First-principles data

* alpha2-Ti3Al: r2SCAN a 5.753 Å, unit-cell edge length c 4.623 Å; vs experiment: a = 5.782, c = 4.629 Å (α2, D0_19)
* Ca8As5Se in I-4, silicon-on-arsenic substitution (site 1 of 2), substituted fraction x = 1/10: PBEsol density of states N(E) averaged over approximately EF ± 0.4 eV 0.386 states/eV per atom
* AuAg2In in I-4m2: PET-OMat-S (machine-learned potential) average volume per atom 18.9 Å3/atom
* MgSc2ZrO in P4/mmm, neutral scandium-site vacancy, 40 atoms/cell: r2SCAN density of states N(E) averaged over approximately EF ± 0.4 eV 0.623 states/eV per atom
* SrLaIn in P6_3/mmc: HSE06 computed bandgap 0.00 eV
* V8Au in I4/mmm, (110) surface, 6.3 Å film: r2SCAN computed bandgap 0.00 eV
* LaPdZnGe2 in I-4m2, neutral Zn-on-Pd antisite, 25-atom cell, from the pure elements: MACE-MPA-0 (machine-learned potential) formation energy E_f 1.07 eV
* SrReSi in P4/nmm: HISS density of states N(E) averaged over approximately EF ± 0.4 eV 0.577 states/eV per atom